Calculated properties

crystal, space group, functional, enthalpy of formation [eV per atom]
half-Heusler HfPdSn, F-43m, PBE, -0.71